When the SiH4 adsorption complex on clean Mo(110) (coverage 0.89 per nm², reacted: split into SiH (on Mo) and 3 × H (on Mo), 3 Si-H bonds opened) is calculated with RPBE (remark: the same calculation in r2SCAN+rVV10 missed its lab check; other products may be lower), the adsorption energy of the reacted state relative to the gas-phase molecule (negative if exothermic) is -2.18 eV.
When butanal adsorbed on amorphous SiO2 with 4.1 Si-CH3 per nm² (coverage 0.69 per nm², reacted: C5H11O (with CH3 from the surface, on Si)) is calculated with ωB97M-V//r2SCAN+rVV10 (remark: not checked against measurements; one small patch, and a learned potential made the glass; other products may be lower), the adsorption energy of the reacted state relative to the gas-phase molecule (negative if exothermic) is -2.01 eV.
We ran ωB97M-V//r2SCAN+rVV10 on Si(OEt)4 adsorbed on bare rutile TiO2(110) (coverage 0.87 per nm², reacted: split into SiC6H15O3 (on O and Ti) and C2H5O (on Ti), 1 Si-O bond opened) (remark: not checked against measurements; depends on the slab's thickness; other products may be lower) and found that its adsorption energy of the reacted state relative to the gas-phase molecule (negative if exothermic) is -3.02 eV.
We ran rev-vdW-DF2 on SiMe3(NHSiMe3) adsorbed on bare W(110) (coverage 0.88 per nm², reacted: split into Si2C5H16N (on W) and CH3 (on W), 1 Si-C bond opened) (remark: the same calculation in r2SCAN+rVV10 missed its lab check; other products may be lower) and found that its adsorption energy of the reacted state relative to the gas-phase molecule (negative if exothermic) is -2.09 eV.
We ran r2SCAN+rVV10 on Zr(NMe2)4 adsorbed on Ge(100)-(2×1), with one Cl on each dimer atom (coverage 0.78 per nm², reacted: ZrC8H24N4Cl (with Cl from the surface, on Ge)) (remark: not checked against measurements; other products may be lower) and found that its adsorption energy of the reacted state relative to the gas-phase molecule (negative if exothermic) is -1.43 eV.
When trifluoroacetylacetone (enol) adsorbed on amorphous HfO2 with 6.7 OH per nm² (coverage 0.84 per nm², reacted: split into C5H4O2F3 (on Hf) and H (on O), 1 O-H bond opened) is calculated with RPBE-D3//r2SCAN+rVV10 (remark: not checked against measurements; one small patch, and a learned potential made the glass; other products may be lower), the adsorption energy of the reacted state relative to the gas-phase molecule (negative if exothermic) is -1.43 eV.
We ran ωB97M-V//r2SCAN+rVV10 on GeH4 adsorbed on the clean β-Ga2O3(010) surface (coverage 0.73 per nm², reacted: split into GeH3 (on O) and H (on Ga), 1 Ge-H bond opened) (remark: not checked against measurements; the surface is metastable, as it has a lower form; other products may be lower) and found that its adsorption energy of the reacted state relative to the gas-phase molecule (negative if exothermic) is -1.83 eV.
We ran vdW-DF2 on ZnMe2 adsorbed on bare RuAl(110) (coverage 1.00 per nm², reacted: split into ZnCH3 (on Ru) and CH3 (on Al and Ru), 1 Zn-C bond opened) (remark: the same calculation in r2SCAN+rVV10 missed its lab check; other products may be lower) and found that its adsorption energy of the reacted state relative to the gas-phase molecule (negative if exothermic) is -1.07 eV.
When B2H6 adsorbed on amorphous Si3N4 with 4.3 NH2 and 4.3 NH per nm² (coverage 0.86 per nm², reacted: 1 of its B on 1 N, rearranged, and in the adsorbate 1 B-H bond opened) is calculated with ωB97M-V//r2SCAN+rVV10 (remark: not checked against measurements; one small patch, and a learned potential made the glass; the surface is metastable, as it has a lower form; other products may be lower), the adsorption energy of the reacted state relative to the gas-phase molecule (negative if exothermic) is -1.02 eV.
We ran rev-vdW-DF2//r2SCAN+rVV10 on Si2H6 adsorbed on bare α-Al2O3(0001) (coverage 0.73 per nm², reacted: split into Si2H5 (on O) and H (on Al), 1 Si-H bond opened) (remark: not checked against measurements; other products may be lower) and found that its adsorption energy of the reacted state relative to the gas-phase molecule (negative if exothermic) is -1.31 eV.
We ran rev-vdW-DF2//r2SCAN+rVV10 on Hf(OEt)4 adsorbed on Si0.5Ge0.5(100)-(2×1), with one H on each dimer atom (coverage 0.41 per nm², reacted: its Hf on 1 Ge, 1 of its O on 1 Si, inserted into a surface bond, and in the surface 1 Ge-Si bond opened) (remark: not checked against measurements; one random arrangement of the alloy; counts from the monomer, though the vapour can be largely dimers; other products may be lower) and found that its adsorption energy of the reacted state relative to the gas-phase molecule (negative if exothermic) is -0.71 eV.
We ran HSE06-D3//r2SCAN+rVV10 on acetylacetone (enol) adsorbed on fluorinated bixbyite Y2O3(111), with 3.1 bridging F per nm² (coverage 0.52 per nm², reacted: split into C5H7O2 (on Y) and H (on O), 1 O-H bond opened) (remark: not checked against measurements; other products may be lower) and found that its adsorption energy of the reacted state relative to the gas-phase molecule (negative if exothermic) is -2.79 eV.
We ran HSE06-D3//r2SCAN+rVV10 on Si(100)-(2×1) with one Cl on each dimer atom and adsorbed HCOOH (coverage 0.85 per nm², reacted: 1 of its O on 1 Si, its C on 1 Si, inserted into a surface bond, and in the surface 1 Si-Si bond opened) (remark: not checked against measurements; other products may be lower) and found that its adsorption energy of the reacted state relative to the gas-phase molecule (negative if exothermic) is -0.23 eV.
We ran rev-vdW-DF2 on tricarbonyl(1,3-cyclohexadiene)ruthenium adsorbed on bare Ru(0001) (coverage 0.99 per nm², reacted: split into RuC8H8O2 (on Ru) and CO (on Ru), 1 Ru-C bond opened) (remark: the same calculation in r2SCAN+rVV10 missed its lab check; other products may be lower) and found that its adsorption energy of the reacted state relative to the gas-phase molecule (negative if exothermic) is -4.30 eV.
We ran r2SCAN+rVV10 on atomic H adsorbed on GaAs(100)-(2×2), ending in As dimers with one H each (coverage 0.78 per nm², reacted: H2 (with H from the surface, unbound)) (remark: not checked against measurements; other products may be lower) and found that its adsorption energy of the reacted state relative to the gas-phase molecule (negative if exothermic) is -1.62 eV.
When hexafluoroacetylacetone (enol) adsorbed on amorphous InGaZnO4 with 6.9 OH per nm² (coverage 0.86 per nm², reacted: split into C5HO2F6 (on Ga) and H (on O), 1 O-H bond opened) is calculated with r2SCAN+rVV10 (remark: not checked against measurements; one small patch, and a learned potential made the glass; the surface is metastable, as it has a lower form; other products may be lower), the adsorption energy of the reacted state relative to the gas-phase molecule (negative if exothermic) is -1.92 eV.
We ran RPBE-D3//r2SCAN+rVV10 on SiH2Cl2 adsorbed on bare GaN(10-10) (coverage 1.01 per nm², reacted: split into SiH2Cl (on Ga and N) and Cl (on Ga), 1 Si-Cl bond opened) (remark: not checked against measurements; other products may be lower) and found that its adsorption energy of the reacted state relative to the gas-phase molecule (negative if exothermic) is -2.88 eV.
When SiCl4 adsorbed on AlN(10-10), with one OH on each top Al and one H on each top N (coverage 1.08 per nm², reacted: split into SiCl3 (on O) and Cl (unbound), 1 Si-Cl bond opened) is calculated with rev-vdW-DF2//r2SCAN+rVV10 (remark: not checked against measurements; the surface is metastable, as it has a lower form; other products may be lower), the adsorption energy of the reacted state relative to the gas-phase molecule (negative if exothermic) is -1.30 eV.
We ran vdW-DF2 on GaEt3 adsorbed on bare NiAl(110) (coverage 1.08 per nm², reacted: split into GaC4H10 (on Al and Ni) and C2H5 (on Al and Ni), 1 Ga-C bond opened) (remark: the same calculation in r2SCAN+rVV10 missed its lab check; other products may be lower) and found that its adsorption energy of the reacted state relative to the gas-phase molecule (negative if exothermic) is -0.88 eV.
We ran ωB97M-V//r2SCAN+rVV10 on Hf(NMe2)4 adsorbed on hydroxylated wurtzite ZnO(10-10), with 3.0 terminal OH, 3.0 bridging OH and 3.0 H2O per nm² (coverage 0.75 per nm², reacted: HfC8H25N4 (with H from the surface, on O)) (remark: not checked against measurements; other products may be lower) and found that its adsorption energy of the reacted state relative to the gas-phase molecule (negative if exothermic) is -2.47 eV.
We ran r2SCAN+rVV10 on hexafluoroacetylacetone (enol) adsorbed on bare monoclinic ZrO2(-111) (coverage 0.75 per nm², reacted: split into C5HO2F6 (on Zr) and H (on O), 1 O-H bond opened) (remark: not checked against measurements; other products may be lower) and found that its adsorption energy of the reacted state relative to the gas-phase molecule (negative if exothermic) is -2.81 eV.
When BCl3/TiN(111) (Ti-terminated, clean) (coverage 1.08 per nm², reacted: split into BCl (on Ti) and 2 × Cl (on Ti), 2 B-Cl bonds opened) is calculated with r2SCAN+rVV10 (remark: this method missed its lab check; the slab's magnetism is unchecked; the slab's magnetism is probably much exaggerated; other products may be lower), the adsorption energy of the reacted state relative to the gas-phase molecule (negative if exothermic) is -6.40 eV.
We ran r2SCAN+rVV10 on SiH2Cl2 on the bare In0.5Ga0.5As(110) surface (coverage 0.69 per nm², reacted: split into SiH2Cl (on As) and Cl (on Ga), 1 Si-Cl bond opened) (remark: this method missed its lab check; the alloy is an ordered stand-in; other products may be lower) and found that its adsorption energy of the reacted state relative to the gas-phase molecule (negative if exothermic) is -1.23 eV.
When clean C54-TiSi2(001) with adsorbed SiCl4 (coverage 0.64 per nm², reacted: split into SiCl3 (on Si and Ti) and Cl (on Ti), 1 Si-Cl bond opened) is calculated with optB88-vdW (remark: not checked against measurements; the thin slab distorts; the surface is metastable, as it has a lower form; other products may be lower), the adsorption energy of the reacted state relative to the gas-phase molecule (negative if exothermic) is -2.94 eV.